Calculations on the reaction Zn(C2H5)(acac)* → Zn(acac)* + C2H5* on Ru(0001) (acac: acetylacetonate) with RPBE//rev-vdW-DF2 yield an intrinsic activation energy of the surface step, from the adsorbed reactant of 0.36 eV and a saddle-point energy with respect to the gaseous reactant of 0.41 eV. With ωB97X-D3(BJ), we obtain for the gas-phase reaction between AlF<sub>3</sub> and atomic H yielding AlF<sub>2</sub> and HF by abstraction an entropy of reaction at 298 K and 1 bar of 46.9 J/(mol K) and a ΔZPE of reaction of 15.4 kJ mol⁻¹. With ωB97M-V/SMD//B3LYP-D4, we obtain for the second intermediate in the aqueous cleavage of the Si-O bond of Si(OH)F2-OSiH3 (a cluster model of SiO2) by HF2⁻ (6 further explicit waters, etchant at 1 mol/L, associative path; at this point: adduct) a Si(central)–O(leaving) Wiberg index of 0.49, a q<sub>IAO</sub>(central Si) of 1.94 e and a charge of the departing O atom in the intrinsic atomic orbital basis of -0.98 e. With ωB97M-V/SMD//B3LYP-D4 with no outer waters, we obtain for the reaction of [FeCl(H<sub>2</sub>O)<sub>5</sub>]⁺ with Cl⁻ in water to give dissolved [FeCl<sub>2</sub>(H<sub>2</sub>O)<sub>4</sub>] and H<sub>2</sub>O (remark: this method missed its lab check; the method's mean absolute error on like measurements is 8.1 log units) a log10 of the stability constant at 25 °C of 5.2 and a Δ<sub>r</sub>G° at 25 °C of -29.7 kJ mol⁻¹. Calculations on Mo(CO)6 adsorbed on a full inhibitor layer of butanoic acid (bound by nPrCOOH + OH* → C4H7O2* + H2O; 4.5 per nm²) on non-crystalline Al<sub>2</sub>O<sub>3</sub> with 7.2 surface OH groups per square nanometer (1.11 nm² supercell) with transition-state theory on ωB97M-V//r2SCAN+rVV10 (remark: not checked against measurements; one patch of a glass that a learned potential made; the slab has a lower form; with estimated vibrations) yield an Arrhenius parameter E<sub>a</sub> of molecular desorption at 250 °C of 0.42 eV, a log10 of the rate coefficient for molecular desorption in s⁻¹ at 150 °C of 11.3, a log10 of the rate coefficient for molecular desorption in s⁻¹ at 250 °C of 12.3 and a log10 of the rate coefficient for molecular desorption in s⁻¹ at 350 °C of 13.0. Calculations on a Ga atom (bonded to 4 O at 1.81 to 1.92 Å) (the lower in coupling of 2 such) in amorphous InGaZnO4 (cooled at 3 K/ps) (defect-free, quenched sample 2) with r2SCAN (remark: such values missed their lab check; a learned potential made the glass) yield a ⁷¹Ga quadrupole coupling constant (C_Q) of -16.4 MHz and an asymmetry parameter η of the electric field gradient tensor of 0.67. With PBE0-D3(BJ)/SMD//B3LYP-D4, we obtain for OH⁻-induced Si–Si bond breaking in water at a Si(OH)F-Si edge position of the H-passivated Si10 cage mimicking Si(100) (3 additional explicit H₂O, etchant at 1 mol L⁻¹, associative reaction path) (remark: this method missed its lab check) a G(reactant complex) − G(separated reactants) at 25 °C of -31.6 kJ mol⁻¹, a relative Gibbs energy of TS1 (Si-O bond forming and H transfer, 25 °C, separated reactants taken as zero) of 35.3 kJ mol⁻¹, a free energy of intermediate 1 (adduct) at 25 °C with respect to the separated reactants of -26.4 kJ mol⁻¹, a G<sub>rel</sub> of the second TS (Si–Si bond rupture, 25 °C, zero at the isolated reactants) of -18.5 kJ mol⁻¹, a Gibbs free energy of the second intermediate (bond cleaved, new group on the central atom) relative to the separated reactants at 25 °C of -37.5 kJ mol⁻¹ and a TS3 free energy referenced to the free reactants (H transfer, 25 °C) of -28.7 kJ mol⁻¹. Calculations on niobium diffusion by exchange with a vacancy in cubic scandium trialuminide (Pm-3m) (on the Al sublattice, in a pair with one Al vacancy) with r2SCAN yield a Bader atomic charge of niobium in the transition-state configuration of -0.57 e, a m_Nb at the TS of 0.48 Bohr magnetons, a relaxation volume at the saddle point of 1.9 Å³, a shortest Nb–Al separation in the transition-state geometry of 2.62 Å and a shortest Nb–Sc separation in the transition-state geometry of 2.73 Å. With r2SCAN, we obtain for a Ga atom (bonded to 5 O; to 4 O without the defect; 3.06 Å from the defect) at an O vacancy holding two H (charge +2; as one H on metal and a hydroxyl; the missing O was bonded to 3 In and 1 Zn; nearest metals In at 2.0 Å, Zn at 2.1 Å, In at 2.3 Å, In at 2.7 Å and Ga at 3.1 Å) in a-In–Ga–Zn–O with cation ratio In:Ga:Zn = 4:2:3 (remark: not checked against measurements; a learned potential made the glass; without the cell's charged background, about 0.2 eV higher per unit of positive charge; with the core hole its sign may differ) an initial-state Ga 1s core-level shift (CLS) from the mean Ga binding energy in the defect-free film of 0.06 eV and a Ga 1s binding energy shift in the initial-state approximation, relative to the same atom without the defect of 0.06 eV. Calculations on the gas-phase dissociative ionization e⁻ + Si(NMe2)3(OH) → Si(NMe2)3 + OH⁺ + 2 e⁻ with PBE0-D3(BJ)//ωB97X-D3(BJ) (remark: not checked against measurements) yield a thermochemical reaction threshold ΔE(0 K) of 18.43 eV. Calculations on acetic acid adsorbed on Cu<sub>2</sub>O(100) with a bridging OH density of 5.6 nm⁻², as a model of the native oxide on Cu (1.43 nm² supercell) with transition-state theory on HSE06-D3(BJ)//r2SCAN+rVV10 (remark: not checked against measurements) yield an Arrhenius parameter E<sub>a</sub> of molecular desorption at 250 °C of 0.80 eV, a log10 of the rate coefficient for molecular desorption in s⁻¹ at 150 °C of 7.8, a log10 of the rate coefficient for molecular desorption in s⁻¹ at 250 °C of 9.6, a log10 of the rate coefficient for molecular desorption in s⁻¹ at 350 °C of 10.8 and a log10 of the rate coefficient for molecular desorption in s⁻¹ at 450 °C of 11.7. Calculations on nitrogen substituting for oxygen in amorphous indium zinc oxide with In:Zn = 1:2 (parent site O, CN = 4: Zn (1.96 Å), In (2.22, 2.23, 2.26 Å)) with r2SCAN (remark: a learned potential made the glass; not checked against measurements, and a related check on crystals missed; the RPA puts such levels lower in energy; one site in one model) yield a (1-/1+) transition level below the conduction band of 0.68 eV. Calculations on V_N near the Al<sub>2</sub>O<sub>3</sub>/GaN(0001) interface (interface 2: N-polar GaN(000-1) against Al<sub>2</sub>O<sub>3</sub>, site 6.2 Å into GaN with 4 Ga neighbours) with HISS (remark: one site in one model; shallow levels aren't counted) yield an equilibrium trap charge state with the Fermi level at E<sub>v</sub> of GaN of 3 e and an equilibrium charge state with E<sub>F</sub> at the conduction band edge of GaN of -1 e. With PBEsol on rescaled r2SCAN geometries, we obtain for Cl trapped at a vacancy of Al in RhAl (Pm-3m) (Cl next to 8 Rh and 6 Al, including the vacancy's formation, Cl taken from Cl2 gas, removed Al referred to the pure element) (remark: not checked against measurements) a heat of solution without zero-point correction of 4.30 eV and a solution energy E<sub>sol</sub> with r²SCAN ZPE of 4.32 eV. With r2SCAN+rVV10//rev-vdW-DF2, we obtain for Ni(CH<sub>3</sub>C(O)CHC(CH<sub>2</sub>)O)(acac)* → Ni(acac)* + CH<sub>3</sub>C(O)CHC(CH<sub>2</sub>)O* on the Ni/Si-terminated NiSi(111) surface (acac: acetylacetonate) (remark: this method puts whole depositions too far uphill; close to its periodic image, so may depend on the cell's size) a reaction energy relative to isolated adsorbed species, without coadsorbate interactions of -1.11 eV. Calculations on the gas-phase protolysis Ru(dmpd)2 + HCOOH → Ru(HCOO)(dmpd) + Hdmpd (Hdmpd: 2,4-dimethyl-1,3-pentadiene, dmpd: 2,4-dimethylpentadienyl) with PBE0-D3(BJ)//ωB97X-D3(BJ) (remark: the same calculation in ωB97M-V missed its lab check on transition metals' reaction enthalpies) yield a ΔH of reaction at 298 K of 85.2 kJ mol⁻¹.